Zn_Ti in a-Ti₄₇N₃₃O₂₀, site-averaged; r²SCAN (remark: not checked against measurements; a learned potential made the glass; only 1 site gave a value; sites were chosen for an easy hop of the host's atom); attractive interaction energy with a neighbouring Ti vacancy (negative if repulsive) -0.11 eV
P_Ti in a-Ti₃₈B₂₅N₃₇, site-averaged; RPBE on r²SCAN geometries (remark: not checked against measurements; a learned potential made the glass; only 1 site gave a value; sites were chosen for an easy hop of the host's atom); attractive interaction energy with a neighbouring Ti vacancy (negative if repulsive) 0.87 eV; difference in vacancy-mediated diffusion activation energy from Ti self-diffusion, taken as barrier difference less vacancy binding energy -0.25 eV
Zn_Ti in a-Ti₄₂Si₈N₅₀, site-averaged; RPBE on r²SCAN geometries (remark: not checked against measurements; a learned potential made the glass; sites were chosen for an easy hop of the host's atom); attractive interaction energy with a neighbouring Ti vacancy (negative if repulsive) 0.23 eV; Em into a neighbouring V_Ti 0.25 eV
Si_Ti in a-Ti₄₂Si₈N₅₀, site-averaged; PBEsol on r²SCAN geometries (remark: not checked against measurements; a learned potential made the glass; only 2 sites gave a value; sites were chosen for an easy hop of the host's atom); attractive interaction energy with a neighbouring Ti vacancy (negative if repulsive) 0.72 eV; difference in vacancy-mediated diffusion activation energy from Ti self-diffusion, taken as barrier difference less vacancy binding energy -0.24 eV
Pt_Ti in a-Ti₃₅Al₁₅N₅₀, site-averaged; r²SCAN (remark: not checked against measurements; a learned potential made the glass; some hops differ from the host atom's; only 1 site gave a value; sites were chosen for an easy hop of the host's atom); attractive interaction energy with a neighbouring Ti vacancy (negative if repulsive) -0.22 eV; difference in vacancy-mediated diffusion activation energy from Ti self-diffusion, taken as barrier difference less vacancy binding energy 0.55 eV
Hf_Ti in a-TiSi, site-averaged; PBEsol on r²SCAN geometries (remark: not checked against measurements; a learned potential made the glass; sites were chosen for an easy hop of the host's atom); attractive interaction energy with a neighbouring Ti vacancy (negative if repulsive) 0.14 eV; Em into a neighbouring V_Ti 1.04 eV; difference in vacancy-mediated diffusion activation energy from Ti self-diffusion, taken as barrier difference less vacancy binding energy -0.05 eV